methylated amorphous SiO2 (a model of SiOCH), with 2.8 Si-CH3 and 1.4 OH per nm², HCOOH adsorbed, 1.45 nm² cell by transition-state theory on HSE06-D3(BJ)//r2SCAN+rVV10 (remark: not checked against measurements; one patch of a glass that a learned potential made; the slab may have a lower form) → Arrhenius E_des for intact molecular desorption at 250 °C 0.67 eV, log10 of the rate constant for non-dissociative desorption in s⁻¹ at 150 °C 8.6, log10 of the rate constant for non-dissociative desorption in s⁻¹ at 250 °C 10.2, log10 of the rate constant for non-dissociative desorption in s⁻¹ at 350 °C 11.2, log10 of the rate constant for non-dissociative desorption in s⁻¹ at 450 °C 11.9
OH-terminated amorphous HfO2 (6.7 OH nm⁻²), HfCl4 adsorbed on a full inhibitor layer of trimethoxy(propyl)silane (bound by Si(nPr)(OMe)3 + H* → SiC5H13O2* + CH4O; 2.5 per nm²), slab cell with a surface area of 1.19 nm² by transition-state theory on r2SCAN+rVV10 (remark: not checked against measurements; it binds more strongly between the inhibitors; one patch of a glass that a learned potential made; rates may be too high at low temperature; with estimated vibrations) → Arrhenius E_des for intact molecular desorption at 250 °C 1.08 eV, log10(A_des / s⁻¹) for molecular desorption at 250 °C 18.2, log10 of the rate constant for non-dissociative desorption in s⁻¹ at 150 °C 5.4, log10 of the rate constant for non-dissociative desorption in s⁻¹ at 250 °C 7.8, log10 of the rate constant for non-dissociative desorption in s⁻¹ at 350 °C 9.5
Ru(0001) (clean surface), 1-hexyne adsorbed, slab cell with a surface area of 1.01 nm² by transition-state theory on optB88-vdW//r2SCAN+rVV10 (remark: not checked against measurements) → Arrhenius E_des for intact molecular desorption at 250 °C 3.18 eV, log10 of the rate constant for non-dissociative desorption in s⁻¹ at 150 °C -18.8, log10 of the rate constant for non-dissociative desorption in s⁻¹ at 250 °C -11.6, log10 of the rate constant for non-dissociative desorption in s⁻¹ at 350 °C -6.7, log10 of the rate constant for non-dissociative desorption in s⁻¹ at 450 °C -3.2
OH-terminated amorphous Al2O3 (7.2 OH nm⁻²), MoO2Cl2 adsorbed on a full inhibitor layer of 1,2-ethanedithiol (bound by ethanedithiol + OH* → C2H5S2* + H2O; 2.7 per nm²), less one molecule per cell,, slab cell with a surface area of 1.11 nm² by transition-state theory on r2SCAN+rVV10 (remark: not checked against measurements; one patch of a glass that a learned potential made; the slab has a lower form; with estimated vibrations) → Arrhenius E_des for intact molecular desorption at 400 °C 1.46 eV, log10(A_des / s⁻¹) for molecular desorption at 400 °C 18.8, log10 of the rate constant for non-dissociative desorption in s⁻¹ at 250 °C 4.7, log10 of the rate constant for non-dissociative desorption in s⁻¹ at 400 °C 7.8, log10 of the rate constant for non-dissociative desorption in s⁻¹ at 550 °C 9.8
amorphous Ta2O5 with 4.7 OH per nm², tricarbonyl(trimethylenemethane)ruthenium adsorbed on a full inhibitor layer of acetic acid (bound by AcOH + OH* → C2H3O2* + H2O; 3.9 per nm²), 1.27 nm² cell by transition-state theory on optB88-vdW//r2SCAN+rVV10 (remark: not checked against measurements; one patch of a glass that a learned potential made; the slab has a lower form; with estimated vibrations) → Arrhenius E_des for intact molecular desorption at 250 °C 0.91 eV, log10 of the rate constant for non-dissociative desorption in s⁻¹ at 150 °C 6.7, log10 of the rate constant for non-dissociative desorption in s⁻¹ at 250 °C 8.8, log10 of the rate constant for non-dissociative desorption in s⁻¹ at 350 °C 10.2
pristine Ge(100) with tilted dimers in a p(2×2) arrangement, BCl3 adsorbed, slab cell with a surface area of 1.28 nm² by transition-state theory on rev-vdW-DF2//r2SCAN+rVV10 (remark: this method missed its lab check on desorption; the adsorbed molecule has a nearly broken bond) → Arrhenius E_des for intact molecular desorption at 250 °C 0.70 eV, log10 of the rate constant for non-dissociative desorption in s⁻¹ at 150 °C 7.5, log10 of the rate constant for non-dissociative desorption in s⁻¹ at 250 °C 9.1, log10 of the rate constant for non-dissociative desorption in s⁻¹ at 350 °C 10.2, log10 of the rate constant for non-dissociative desorption in s⁻¹ at 450 °C 10.9
amorphous Si3N4 with 4.3 NH2 and 4.3 NH per nm², MoO2Cl2 adsorbed on a full inhibitor layer of acetylacetone (enol) (bound by Hacac + NH2* → C5H7O2* + NH3; 3.4 per nm²), less one molecule per cell,, 1.16 nm² cell by transition-state theory on rev-vdW-DF2//r2SCAN+rVV10 (remark: not checked against measurements; one patch of a glass that a learned potential made; the slab has a lower form; with estimated vibrations) → Arrhenius E_des for intact molecular desorption at 400 °C 0.82 eV, log10 of the rate constant for non-dissociative desorption in s⁻¹ at 250 °C 10.5, log10 of the rate constant for non-dissociative desorption in s⁻¹ at 400 °C 12.3
W(110) (clean surface), MoCl5 adsorbed on a full inhibitor layer of butylamine (bound by BuNH2 → C4H10N* + ½ H2; 6.1 per nm²), less one molecule per cell,, slab cell with a surface area of 1.48 nm² by transition-state theory on optB88-vdW//r2SCAN+rVV10 (remark: not checked against measurements; it binds more strongly between the inhibitors; the adsorbed precursor is ionized, so this holds only at about one per cell; with estimated vibrations) → Arrhenius E_des for intact molecular desorption at 400 °C 1.60 eV, log10 of the rate constant for non-dissociative desorption in s⁻¹ at 250 °C 1.4, log10 of the rate constant for non-dissociative desorption in s⁻¹ at 400 °C 4.9, log10 of the rate constant for non-dissociative desorption in s⁻¹ at 550 °C 7.1
bare Mo(110), Mo(CO)6 adsorbed on a full inhibitor layer of 1,2,4-triazole (bound by triazole → C2H3N3*; 2.6 per nm²), 1.54 nm² cell by transition-state theory on r2SCAN+rVV10 (remark: not checked against measurements; with estimated vibrations) → Arrhenius E_des for intact molecular desorption at 250 °C 0.52 eV, log10(A_des / s⁻¹) for molecular desorption at 250 °C 16.4, log10 of the rate constant for non-dissociative desorption in s⁻¹ at 150 °C 10.2, log10 of the rate constant for non-dissociative desorption in s⁻¹ at 250 °C 11.4, log10 of the rate constant for non-dissociative desorption in s⁻¹ at 350 °C 12.2
Cu(111) (clean surface), bis(ethylcyclopentadienyl)ruthenium adsorbed on a full inhibitor layer of diethyl sulfide (bound by Et2S → C4H9S* + ½ H2; 2.7 per nm²), less one molecule per cell,, slab cell with a surface area of 1.48 nm² by transition-state theory on optB88-vdW//r2SCAN+rVV10 (remark: not checked against measurements; with estimated vibrations) → Arrhenius E_des for intact molecular desorption at 250 °C 1.07 eV, log10 of the rate constant for non-dissociative desorption in s⁻¹ at 150 °C 5.5, log10 of the rate constant for non-dissociative desorption in s⁻¹ at 250 °C 8.0, log10 of the rate constant for non-dissociative desorption in s⁻¹ at 350 °C 9.6
clean TiN (100) facet, Mo(C6H6)2 adsorbed on a full inhibitor layer of acetic acid (bound by AcOH → C2H3O2* + ½ H2; 5.6 per nm²), slab cell with a surface area of 1.78 nm² by transition-state theory on r2SCAN+rVV10 (remark: not checked against measurements; a structure isn't fully relaxed; with estimated vibrations) → Arrhenius E_des for intact molecular desorption at 250 °C 0.47 eV, log10(A_des / s⁻¹) for molecular desorption at 250 °C 16.4, log10 of the rate constant for non-dissociative desorption in s⁻¹ at 150 °C 10.8, log10 of the rate constant for non-dissociative desorption in s⁻¹ at 250 °C 11.9, log10 of the rate constant for non-dissociative desorption in s⁻¹ at 350 °C 12.6
non-crystalline RuO2 skin on Ru(0001) carrying 3.8 OH groups per nm² (native oxide of ruthenium, modelled), MoCl5 adsorbed on a full inhibitor layer of (dimethylamino)trimethylsilane (bound by SiMe3(NMe2) + H* → SiC3H9* + C2H7N; 2.5 per nm²), slab cell with a surface area of 1.57 nm² by transition-state theory on r2SCAN+rVV10 (remark: not checked against measurements; one patch of a glass that a learned potential made; with estimated vibrations) → Arrhenius E_des for intact molecular desorption at 400 °C 0.57 eV, log10(A_des / s⁻¹) for molecular desorption at 400 °C 16.8, log10 of the rate constant for non-dissociative desorption in s⁻¹ at 250 °C 11.3, log10 of the rate constant for non-dissociative desorption in s⁻¹ at 400 °C 12.6